When tetragonal MnRh$_5$Au$_2$ in I4/mmm is calculated with MACE-MPA-0 (machine-learned potential) (remark: not the ground state), the mean atomic volume is 15.0 Å³ per atom.
When Zr2S3Se in Cm is calculated with HLE17, the calculated band gap is 0.00 eV.
We ran rSCAN on orthorhombic BaTiSb$_2$ in Cmcm and found that its calculated band gap is 0.00 eV.
We ran EAM (force field) on W2CoAg in Pmm2 (at 4 GPa) and found that its mean atomic volume is 15.6 Å³ per atom.